Calculated properties

At the Boltzmann equation in the hybrid HSE06 level, SiSe2 [No. 122] (temperature: 300) shows a mean lattice thermal conductivity in HSE06 at 300 K of 6.8 W/(m K), a lattice thermal conductivity in its worst direction at 300 K by the Boltzmann equation in HSE06 of 6.47 W/(m K), a ratio of the best direction's lattice thermal conductivity to the worst's at 300 K by the Boltzmann equation in HSE06 of 1.14, a mean width of the phonons, as a share of their frequency, at 300 K by the Boltzmann equation in HSE06 of 0.67 % and a share of the lattice thermal conductivity that is tunnelling between modes at 300 K by the Boltzmann equation in HSE06 of 1.35 %.

According to DFT-r2SCAN, silver cadmium vanadium oxide (AgCdVO4) [No. 62] has a magnetic moment of 0.00 μB/atom.

At the DFT-HSE06 level, KN3H [No. 1] shows a static dielectric constant of 5.9.

At the DFT-r2SCAN level, Be3SiP2Se2 [No. 115] shows a density of 3.37 g/cm³, an energy above competing phases of 8 meV/atom and a cohesive energy of 4.17 eV/atom.

According to DFT-r2SCAN, the (20-21) surface of intermetallic PdHg [No. 194] has a surface energy of 0.77 J/m2.

According to DFT-r2SCAN, Bi4O4TeCl2 [I4/mmm] has a volume of 19.6 Å³/atom.

According to DFT-PBEsol, ScNiZnSn [F-43m] has a density of 7.47 g/cm³, an energy above competing phases of 144 meV/atom and a states at Fermi level of 0.37 per eV per atom.

According to DFT-r2SCAN, yttrium indium nitride (Y3InN2) [No. 194] has a phonon-limited resistivity at 300 K along the best direction in r2SCAN, with any correction for spin-orbit coupling of 23.99 μΩ cm.

According to DFT-r2SCAN, the (001) surface of niobium vanadium silicide (NbV2Si) [No. 131] has a surface energy of 2.23 J/m2.

At the r²SCAN+U level, LiNiCr(PO4)2 [No. 8] (temperature: 300) (remark: without scattering by spins) shows a lattice thermal conductivity in its best direction at 300 K by the Boltzmann equation in r2SCAN+U of 11.11 W/(m K), a mean lattice thermal conductivity with one isotope of each element at 300 K by the Boltzmann equation in r2SCAN+U of 9.72 W/(m K), a lattice thermal conductivity along a at 300 K by the Boltzmann equation in r2SCAN+U of 10.71 W/(m K), a lattice thermal conductivity along b at 300 K by the Boltzmann equation in r2SCAN+U of 10.78 W/(m K) and a lattice thermal conductivity along c at 300 K by the Boltzmann equation in r2SCAN+U of 7.37 W/(m K).

According to PBEsol+DMFT at 600 K with a fixed double counting, paramagnetic, with an assumed rate for phonons, intermetallic CoPt3 [No. 65] (double counting: fixed, bands: pbesol, kelvin: 600) (remark: with mostly assumed scattering) has a paramagnet's resistivity at 600 K by DMFT of 26 μΩ cm and a paramagnet's Seebeck coefficient at 600 K by DMFT of -4 μV/K.

At the r²SCAN+DMFT at 600 K with no U on the anions level, LiTiO2 [P-4m2] shows a weight of the conductivity under 0.5 eV by DMFT, as a share of the bands' of 83 %, a daylight transmittance of a 10 nm film by DMFT of 74 %, a solar absorptance of a metal's flat surface by DMFT of 74 %, an absorption coefficient at 633 nm by DMFT of 18.5 per μm, a reflectance at 633 nm by DMFT of 16 % and a paramagnet's gap in DMFT's optics of 0.0 eV.